Simulation summary

compound, space group, system, theory, remark, result
tetragonal Mo₂N, "I4₁/amd, #141", "random vacancies on the N sublattice, 3.1 defects per 100 lattice sites, i.e. 9% of the N sublattice", r2SCAN on PBEsol geometries, "the perfect host distorts too; even the perfect host changes shape in PBEsol, so it may not keep this structure", "electronic density of states at the Fermi energy, N(EF) 0.54 states/(eV atom)"
Os, P63/mmc, "free-standing 4.1 nm thick (0001) film, 19 atomic layers", RPBE on rescaled r2SCAN geometries, a lower magnetic state may have been missed, "electronic density of states at the Fermi energy, N(EF) 0.683 states/(eV atom)"
hexagonal VSi₂, "P6₂22, #180", "random vacancies on the V sublattice, 3.2 defects per 100 lattice sites, i.e. 10% of the V sublattice", r2SCAN on PBEsol geometries, -, "electronic density of states at the Fermi energy, N(EF) 0.39 states/(eV atom)"
cubic ScAl, "Pm-3m, #221", "random vacancies on the Al sublattice, 6.1 defects per 100 lattice sites, i.e. 12% of the Al sublattice", LDA on PBEsol geometries, -, "electronic density of states at the Fermi energy, N(EF) 0.61 states/(eV atom)"
Ta, Im-3m, "free-standing 3.04 nm thick (110) film, 13 atomic layers", PBEsol + non-self-consistent spin-orbit coupling on rescaled r2SCAN geometries, a lower magnetic state may have been missed, "electronic density of states at the Fermi energy, N(EF) 1.27 states/(eV atom)"
tetragonal CuAl₂, "I4/mcm, #140", "substrate-free layer, 1.84 nm thick, parallel to the (110) plane, 17-layer slab, Al-terminated on both sides, outermost Al–Al interlayer spacing 1.35 Å before relaxation, ordered N adlayer on the top surface at 4.9 atoms/nm²", r2SCAN meta-GGA, -, density of states at the Fermi energy per conductor atom 0.314 states/(eV atom)
WC, P-6m2, "free-standing 1.33 nm diameter [0001] nanowire, 38 atoms per repeat, as W19C19", PBEsol on rescaled r2SCAN geometries, partly reconstructed from the ideal cut; functionals differ widely on its moments, "electronic density of states at the Fermi energy, N(EF) 0.382 states/(eV atom)"
CoAl, Pm-3m, "free-standing 1.27 nm diameter [100] nanowire, 32 atoms per repeat, as Al16Co16", DFT (PBEsol), -, "electronic density of states at the Fermi energy, N(EF) 0.612 states/(eV atom)"
a-Ti₃₆Al₅₄C₁₀, -, melt-quench model, r2SCAN on PBEsol geometries, some light atoms bonded to each other; a learned potential made the glass, Fermi-level density of states 0.56 states/(eV atom)
tetragonal NbAs, "I4₁md, #109", "substrate-free layer, 1.21 nm thick, parallel to the (100) plane, 7 ML thick", PBEsol on rescaled r2SCAN geometries, functionals differ widely on its moments, "electronic density of states at the Fermi energy, N(EF) 0.579 states/(eV atom)"
cubic CoSi, "P2₁3, #198", "unsupported nanowire of diameter 0.59 nm with its axis along [111], made, modeled as a periodic Co₁₀Si₁₀ cell of 20 atoms", r2SCAN meta-GGA, "a lower magnetic state may have been missed; magnetic here, unlike the bulk, perhaps spuriously", "electronic density of states at the Fermi energy, N(EF) 0.360 states/(eV atom)"
cubic Al, "Fm-3m, #225", "unsupported nanowire of diameter 0.45 nm with its axis along [111], made, 7-atom repeat unit", r2SCAN meta-GGA, -, "electronic density of states at the Fermi energy, N(EF) 0.207 states/(eV atom)"